ZrNi4In [F-43m] was studied in r2SCAN, from the Fermi surface, where its average plasma frequency equals 3.13 eV.
Within DFT-r2SCAN, FeGaLi2O4 [P2/m] is found to have a net spin moment of 0.0 μB/atom.
BCeRu2 [Pnma] was studied in DFT-r2SCAN, where its G-modulus equals 58 GPa and its Young's modulus equals 153 GPa.
Within r2SCAN+rVV10, BiLiNd [Pnma] is found to have a formation enthalpy of -0.9 eV per atom.